Calculated properties

[r2SCAN] RbSc2F7 in Cmmm: electronic part of the relative permittivity at the r²SCAN level = 2.34